First-principles data

MoZn2Al (P4/mmm, No. 123)
functional: HISS
computed band gap: 0.00 eV

chalcopyrite CuGaSe2 (I-42d)
functional: HSE06
computed band gap: 1.36 eV
measured: band gap = 1.67 eV (chalcopyrite, direct)

ordered Mg1.5Hg0.5PbS3 (P3m1, No. 156)
functional: B3PW91
computed band gap: 2.51 eV

GaAlNAs (P2221, No. 17), +2% biaxial strain in the (010) plane
functional: N12-SX
computed band gap: 0.00 eV

ZnTiO3 (zinc metatitanate) (P-1, No. 2), -1% biaxial strain in the (001) plane
functional: PBEsol+U
computed band gap: 3.84 eV
measured: unstrained ZnTiO3 (R-3): band gap = 3.1 eV

ordered Rb0.75K0.25I (Cmmm, No. 65)
functional: SOGGA11-X
computed band gap: 6.19 eV

In2PAs (P21/m)
functional: HSE06
computed band gap: 0.94 eV

Ta2ZrSi2C5 (P3m1, No. 156), on the lattice of Ta2TiSi2C5
functional: HSE06
computed band gap: 0.00 eV

beta-trilithium nitride (P63/mmc, No. 194)
functional: RS-DDH
computed band gap: 2.60 eV
measured: Li3N (P6/mmm): band gap = 2.2 eV (300 K)

ordered Zn0.5Hg0.5TiO3 (R3, No. 146)
functional: HSE06
computed band gap: 3.97 eV

GeClBr (C2/m, No. 12)
functional: HSE06
computed band gap: 3.31 eV

MgPb3SnS5 (R3m), -3.6% uniaxial strain along [0001], other dimensions held
functional: PBEsol
computed band gap: 0.00 eV

tetragonal silver indium disulfide
functional: r2SCAN
computed band gap: 0.82 eV
measured: band gap = 1.9 eV (chalcopyrite, 298 K, low-temperature form)

SiSTe (R-3m, No. 166), +1.5% biaxial strain in the (0001) plane, other dimensions held
functional: HSE06+D3(BJ)
computed band gap: 0.00 eV

Tb2MnCo3Si4 (C222, No. 21)
functional: PBEsol
computed band gap: 0.00 eV

Ti3FeAl4 (P4/mmm, No. 123)
functional: PBEsol+SOC
computed band gap: 0.00 eV

NaAgF6 (R-3)
functional: M05-2X
computed band gap: 7.27 eV

WMoRu5Rh (Amm2, No. 38)
functional: HSE06
computed band gap: 0.00 eV

Rb2Au2HfS4 (C222, No. 21)
functional: PBEsol
computed band gap: 1.06 eV

Na2ScAsS4 (P2/m), on the lattice of Na2ScSbS4
functional: RS-DDH
computed band gap: 2.18 eV

ordered Cd0.8Hg0.2Se0.2Te0.8 (I-4, No. 82)
functional: MS0
computed band gap: 0.54 eV

Cs2Li2ZrSe4 (C222, No. 21)
functional: HSE06
computed band gap: 3.39 eV

Cs2YbCl4 (I4/mmm)
functional: r2SCAN
remark: doubtful
computed band gap: 0.75 eV

NaLiLaScTe4 (P2/m, No. 10)
functional: DD-RSH-CAM
computed band gap: 1.78 eV